Calculated properties

Within ωB97M-V/C-PCM//B3LYP-D4, the aqueous oxidation of the Si-H bond of Si(NH2)3-H (a cluster model of hydrogen-rich nitride or polysilazane) by H2O2 (3 additional explicit water molecules, 1 M etchant, stepwise oxidation) (remark: this method missed its lab check) is found to have a ΔG(INT4) vs. separated reactants (adduct, 25 °C) of -17.2 kJ mol⁻¹ and a relative Gibbs energy of the post-reaction complex (25 °C, separated reactants as zero) of -445.5 kJ mol⁻¹.
the breaking of the Si-N bond by HF₂⁻(aq) in SiN_x modeled as the cluster Si(NH₂)₂F-NHSiH₃ (1 further explicit water, etchant at 1 mol/L, associative path) was studied in LC-ωPBE-D3(BJ)/SMD//B3LYP-D4 (remark: this method missed its lab check; with so few waters the separated reactants lie too high, so the etchant seems too reactive), where its ΔG(INT4) vs. separated reactants (adduct, 25 °C) equals 32.4 kJ mol⁻¹, its free energy of the fifth transition state (hydrogen transfer) with respect to the isolated reactants at 25 °C equals 38.5 kJ mol⁻¹, its free energy of intermediate 5 (adduct) at 25 °C with respect to the separated reactants equals 36.3 kJ mol⁻¹ and its relative Gibbs energy of the post-reaction complex (25 °C, separated reactants as zero) equals -28.8 kJ mol⁻¹.
Within ωB97M-V/SMD//B3LYP-D4, the Si–O bond-breaking reaction of the SiO₂ model cluster SiF₃-OSi(OH)₃ with HF and H₃PO₄ in water (associative mechanism, 3 additional explicit waters, preformed etchant complex at 1 mol/L) (remark: this method missed its lab check) is found to have a ΔG(INT4) vs. separated reactants (adduct, 25 °C) of 23.2 kJ mol⁻¹, a relative Gibbs energy of transition state 5 (Si–O scission, 25 °C, separated reactants = 0) of 28.7 kJ mol⁻¹ and a relative Gibbs energy of the post-reaction complex (25 °C, separated reactants as zero) of 15.4 kJ mol⁻¹.
the F⁻-assisted aqueous reaction SiF₃-N(SiH₃)₂ + H2O (Si–N cleavage, silicon nitride cluster model) (3 additional explicit H₂O, etchant at 1 mol L⁻¹, associative reaction path) was studied in ωB97M-V/C-PCM//B3LYP-D4 (remark: this method missed its lab check), where its ΔG(INT4) vs. separated reactants (adduct, 25 °C) equals -24.4 kJ mol⁻¹, its free energy of intermediate 5 (adduct) at 25 °C with respect to the separated reactants equals 16.0 kJ mol⁻¹ and its relative Gibbs energy of the post-reaction complex (25 °C, separated reactants as zero) equals -36.5 kJ mol⁻¹.